Computed values

[r²SCAN] vanadium (V) (space group Im-3m), Clᵢ, ground-state configuration, Cl adjacent to 6 V, Cl₂ gas as the Cl reservoir (remark: not checked against measurements; run without spin, though r2SCAN would give the crystal moments): E_sol (no ZPE) = 0.73 eV, zero-point-corrected energy of solution ΔE_sol = 0.79 eV
[HSE06 on r2SCAN geometries] one Ta interstitial in FSG (SiOF) with 7% F, charge state q = +1, electron chemical potential at midgap, average over the cells' most stable sites (remark: not checked against measurements; the glass is a bond-switching model): solution energy relative to a free tantalum atom = -3.88 eV
[optB86b-vdW on r2SCAN geometries] N6 Ta5 (space group P6₃/mcm), Snᵢ (remark: not checked against measurements; it pushes an atom of Ta off its site): dissolution energy of Sn, referenced to bulk Sn = 5.78 eV
[r2SCAN+rVV10] amorphous HfAl₂O₅ network, one Ar atom, most stable site in a single supercell, center 0.64 Å from the nearest unperturbed host atom, shortest guest–host distance d(Ar–Al) = 2.63 Å (remark: not checked against measurements; a learned potential made the glass; bonds of the glass change): solution energy E_sol (gas-phase reference, negative = bound) = 1.15 eV, E_sol(with ZPE) − E_sol(without ZPE) = 0.03 eV
[r2SCAN+rVV10] amorphous As₂Se₃ network, one NO molecule, most stable site in a single supercell, center 2.9 Å from the nearest unperturbed host atom, shortest guest–host distance d(N–Se) = 2.86 Å (remark: not checked against measurements; a learned potential made the glass; the search can miss sites where the gas takes an electron or reacts): solution energy E_sol (gas-phase reference, negative = bound) = -0.32 eV, E_sol(with ZPE) − E_sol(without ZPE) = 0.02 eV
[RPBE on r2SCAN geometries] Pd2Si (space group P-62m), Ir on Pd's site, the lowest of the inequivalent sites, rich limits set by the pure elements or spontaneous vacancies, ignoring other compounds (remark: not checked against measurements): heat of solution of bulk iridium at the Pd-rich limit = 0.24 eV, heat of solution of bulk iridium at the Si-rich limit = -0.76 eV
[RPBE on rescaled r2SCAN geometries] IrSi (space group Pnma), interstitial He, most stable site, He next to 4 Si and 5 Ir, He taken from He gas (remark: not checked against measurements): E_sol (no ZPE) = 3.46 eV, solution energy with zero-point vibrational energy (ZPVE) evaluated at the r2SCAN level = 3.60 eV
[r²SCAN] ditungsten carbide (W₂C) (space group P-31m), Cl bound to the C vacancy, lowest-energy V_C site, Cl coordination: 6 W + 7 C, incl. E_f(V_C), μ_Cl from HCl with H₂ released, μ_C from pure C (remark: not checked against measurements): E_sol (no ZPE) = 5.36 eV, zero-point-corrected energy of solution ΔE_sol = 5.36 eV
[PBEsol on rescaled r2SCAN geometries] dinickel silicide (Ni₂Si) (space group Pnma), Cl bound to the Ni vacancy, lowest of the inequivalent Ni sites, Cl coordinated by 8 Ni, one Si atom relocated from its own site to an Ni site, vacancy formation included, Cl from Cl₂ gas, removed Ni referenced to the pure element (remark: not checked against measurements): E_sol (no ZPE) = 4.67 eV, solution energy with zero-point vibrational energy (ZPVE) evaluated at the r2SCAN level = 4.69 eV
[RPBE on r2SCAN geometries] tantalum carbide (TaC) (space group Fm-3m), Ir_C, element-rich limits at μi = μi(pure element) or where a vacancy formation energy reaches zero, other compounds neglected (remark: not checked against measurements): heat of solution of bulk iridium at the Ta-rich limit = 4.41 eV, heat of solution of bulk iridium at the C-rich limit = 4.82 eV
[r²SCAN] Al3 Ni2 (space group P-3m1), Co_Al, lowest-energy inequivalent site, rich limits bounded by the elemental phases or spontaneous vacancy formation, competing compounds not considered (remark: not checked against measurements): heat of solution of bulk cobalt at the Ni-rich limit = 0.71 eV, heat of solution of bulk cobalt at the Al-rich limit = 1.77 eV
[r²SCAN] Al1 Os1 (space group Pm-3m), He bound to the Os vacancy, 8 Al and 6 Os around He, counting the energy to form the vacancy, He dissolved from its own gas, removed Os placed in a pure Os reservoir (remark: not checked against measurements): E_sol (no ZPE) = 3.11 eV, zero-point-corrected energy of solution ΔE_sol = 3.19 eV
[RPBE on r2SCAN geometries] hafnium diboride (HfB₂) (space group P6/mmm), Feᵢ (remark: not checked against measurements; may not be converged with the cell's size; a moment differs between the k-meshes; it pushes an atom of B off its site): dissolution energy of Fe, referenced to bulk Fe = 7.26 eV
[r²SCAN] Al interstitial in a-GeSe, charge state q = +2, electron chemical potential at midgap, average over the cells' most stable sites (remark: not checked against measurements; a learned potential made the glass; charge or spin leaves the guest in some cells): heat of solution relative to bulk Al = -0.50 eV, solution energy relative to a free aluminum atom = -4.09 eV
[RPBE on r2SCAN geometries] niobium nitride (NbN) (space group P-6m2), Ta_Nb, element-rich limits at μi = μi(pure element) or where a vacancy formation energy reaches zero, other compounds neglected (remark: not checked against measurements): heat of solution of bulk tantalum at the Nb-rich limit = 0.00 eV, heat of solution of bulk tantalum at the N-rich limit = -1.91 eV
[r2SCAN on r2SCAN+rVV10 geometries] amorphous Al₃O₃N network, one Ne atom, most stable site in a single supercell, center 2.51 Å from the nearest unperturbed host atom, shortest guest–host distance d(Ne–O) = 2.61 Å (remark: not checked against measurements; a learned potential made the glass): solution energy E_sol (gas-phase reference, negative = bound) = 0.24 eV